Computed values

KAuO2 (C2/m) by PBEsol (remark: doubtful: two programs disagree under PBEsol) => real part of the complex refractive index at 193 nm 1.611
K2Na2SSe (P4mm) by PBEsol => real part of the complex refractive index at 193 nm 1.610, Im(ñ) at 193 nm 1.578, isotropically averaged refractive index n(λ → ∞) 1.947, Δn (ne − no) -0.006
cubic TiK₂TeO₆ (Fm3̄m) by PBEsol => real part of the complex refractive index at 193 nm 1.810, Im(ñ) at 193 nm 0.372, isotropically averaged refractive index n(λ → ∞) 2.335, Δn (ne − no) 0.000
rhombohedral LiYO₂ (R3̄m) by PBEsol => real part of the complex refractive index at 193 nm 2.050, Im(ñ) at 193 nm 1.289, isotropically averaged refractive index n(λ → ∞) 1.863, Δn (ne − no) -0.237
IrAl (P4/mmm) by PBEsol (remark: doubtful: two programs disagree under PBEsol) => real part of the complex refractive index at 193 nm 2.570, Im(ñ) at 193 nm 1.356